First-principles data

Formula & Space group & System & Method & Remark & Result \\
\hline
ThRh2Si2 & No. 139 & - & r2SCAN meta-GGA & - & volume 17.1 Å³ per atom \\
CrTi3Te8 & R-3m & - & r2SCAN+rVV10 & - & exfoliation energy 21.8 meV/Å² \\
Fe3CrV4O16 & C2 & - & a learned potential, on slabs that it relaxed and DFT didn't & - & mean surface energy of the equilibrium shape, from slabs that a learned potential relaxed and DFT didn't 0.71 J/m²; share of the equilibrium shape on its main form of face, from slabs that a learned potential relaxed and DFT didn't 66 %; flatness of the equilibrium shape, from slabs that a learned potential relaxed and DFT didn't 1.01; elongation of the equilibrium shape, from slabs that a learned potential relaxed and DFT didn't 1.33; sphericity of the equilibrium shape, from slabs that a learned potential relaxed and DFT didn't 0.84 \\
Sr4Al6MoO16 & I-4m2 & - & r2SCAN meta-GGA & - & bulk modulus 94 GPa \\
PdAl3(10-1) & No. 11 & - & r2SCAN meta-GGA & - & work function 4.16 eV \\
AlCrO3 & P21/m & - & r2SCAN+U+rVV10 & - & bulk modulus 165 GPa \\
NaZnP & No. 194 & - & DD-r2SCANH with spin-orbit coupling & - & computed band gap 2.25 eV \\
Li4OBr2 & No. 139 & - & r2SCAN+D4 & - & net moment 0.00 μB per atom \\
Hf3Zr2Al2Si2 & No. 14 & - & r2SCAN meta-GGA & - & volume 19.0 Å³ per atom \\
PrRhIn2(170) & No. 63 & - & r2SCAN meta-GGA & - & surface energy 0.98 J/m² \\
K4Hf5O12(10-11) & No. 164 & - & DD-RSH-CAM, as a correction to r2SCAN & about 0.7 eV more on a face of like energy & ionisation energy by DD-RSH-CAM 6.73 eV; electron affinity by DD-RSH-CAM 0.66 eV \\
HgCrO4 & No. 63 & - & the study of doping limits (r2SCAN, against HSE06's band edges) & - & n-type doping limit below the conduction-band bottom 0.37 eV; p-type doping limit above the valence-band top 0.94 eV; lower doping limit 0.37 eV \\
Ga2Si2O7 & P21/c & - & r2SCAN meta-GGA & - & elongation of the equilibrium shape 1.19; flatness of the equilibrium shape 1.287; share of the equilibrium shape on its main form of face 38 %; mean surface energy of the equilibrium shape 0.99 J/m²; formation energy of a 5 nm particle -2.470 eV per atom; sphericity of the equilibrium shape 0.86 \\
Nb7Zn6(01-12) & No. 166 & - & r2SCAN meta-GGA & - & surface energy 2.05 J/m² \\
RbInMo2O8 & No. 164 & - & HSE06 hybrid DFT & - & computed band gap 5.85 eV \\
NaSrTa2O6 & No. 65 & - & r2SCAN meta-GGA & - & bulk modulus 169 GPa \\
Li2HgSiSe4 & No. 31 & - & r2SCAN+rVV10 & - & shear modulus 15 GPa; Young's modulus 39 GPa \\
Pd4Cu & I4/mmm & (103) surface & r2SCAN meta-GGA & - & surface energy 1.69 J/m² \\
Er2MoO6 & No. 15 & - & HSE06 hybrid DFT & - & density 7.84 g/cm³; energy above competing phases -17 meV/atom \\
Bi8Ga16TeS31 & No. 1 & - & an optimally tuned hybrid with spin-orbit coupling & - & computed band gap 2.52 eV \\
TaRuSi & Ima2 & - & r2SCAN meta-GGA & - & volume 14.5 Å³ per atom \\
zinc blende AlP & No. 216 & Al-site Ni & the study of a defect (r2SCAN, along one configuration coordinate) & - & width of the defect's emission band at half its height, at 300 K 0.26 eV; defect's Huang-Rhys factor 5.3 \\
NbP & P-6m2 & (10-11) surface & r2SCAN meta-GGA & on the Nb side of (10−11), next to Nb & barrier to splitting adsorbed CH4 in r2SCAN 0.65 eV; barrier to splitting gaseous CH4 in r2SCAN 0.46 eV; energy of CH4's fragments side by side in r2SCAN -1.23 eV; transition-state energy for splitting CH4 in r2SCAN 0.46 eV \\
wolframite-type ScTaO4 & - & face: (1 2 -1) & r2SCAN meta-GGA & - & share of the equilibrium shape on {12−1} 10 % \\
Ho2ZnS4 & No. 62 & - & r2SCAN meta-GGA & - & energy of formation -1.99 eV per atom \\
CuHg2BS4 & No. 121 & - & r2SCAN+rVV10 & - & energy of formation -0.28 eV per atom \\
BaCoO3 & No. 12 & - & r2SCAN meta-GGA & - & computed least direct gap 0.20 eV \\
ordered Hf0.25Ti0.75N & No. 65 & - & DFT (PBEsol) & 100% if the elements aren't told apart & share of the equilibrium shape on its main form of face 67 % \\
Nb3Cr3C & No. 227 & - & r2SCAN meta-GGA & - & bulk modulus 250 GPa \\
Hf2B3 & No. 63 & - & r2SCAN meta-GGA & - & elongation of the equilibrium shape 1.02; flatness of the equilibrium shape 1.28; share of the equilibrium shape on its main form of face 38.6 %; mean surface energy of the equilibrium shape 2.78 J/m²; formation energy of a 5 nm particle -0.704 eV per atom; sphericity of the equilibrium shape 0.92 \\
Rb3Ca2F7 & No. 139 & - & r2SCAN meta-GGA & - & volume 18.8 Å³ per atom \\
La7Pb3O2(010) & No. 65 & - & r2SCAN meta-GGA & - & work function 2.78 eV \\